Simulation summary

We ran GGA-PBEsol on Na2SnBrI3 (I4mm) and found that its m_h* (harmonic average over directions) is 0.114 m_0.

When CdPb5Se3Te3 (P3m1) is calculated with r²SCAN, the m_h* (harmonic average over directions) is 0.214 m_0.